DFT results

compound, space group, system, method, remark, result
galena (PbS), -, O_i center, DD-RSH-CAM, -, "r_min(O–S), charge state q = 0 1.61 Å; r_min(O–Pb), charge state q = -2 2.28 Å"
stibnite Sb2S3, Pnma, "O on S's site, on the 4c site with 3 Sb neighbours at a mean 2.63 Å", DD-RSH-CAM, this charge state isn't settled, "r_min(O–S), charge state q = +2 1.65 Å; oxygen displacement from the lattice site in the +2 charge state 1.41 Å; r_min(O–Sb), charge state q = 0 2.01 Å; oxygen displacement from the lattice site in the 0 charge state 0.62 Å; r_min(O–Sb), charge state q = -2 1.97 Å; oxygen displacement from the lattice site in the -2 charge state 0.47 Å"